{"compound": "ScRhPt2", "space_group": "P4/mmm", "system": "Ta substituting for Sc, 1 in 8", "method": "PBEsol+SOC", "remark": "doubtful: it includes the strain energy of another functional's geometry", "substitution energy [eV]": 0.22}
{"compound": "Ni7GaAs2(100) surface", "space_group": "I4/mmm", "system": "3.6 Å thick film", "method": "r2SCAN+rVV10", "remark": "doubtful: the cells may differ in a second way, such as a distortion that only some of them made, so their differences needn't come from the stated change", "N(E) within ~0.2 eV of EF [states/eV per atom]": 0.926}
{"compound": "SrRhO6I", "space_group": "P312", "method": "MACE-MPA-0 (machine-learned potential)", "c44 [GPa]": 28.25, "polycrystalline Poisson's ratio ν (Hill average)": 0.301, "longitudinal wave velocity of the polycrystalline aggregate [km s⁻¹]": 4.952, "aggregate shear-wave velocity VS [km s⁻¹]": 2.643, "θD^el [K]": 358.2}
{"compound": "AlSb", "space_group": "Cm", "system": "(010) surface, 8.0 Å film", "method": "PBEsol", "surface energy [J/m^2]": 0.27}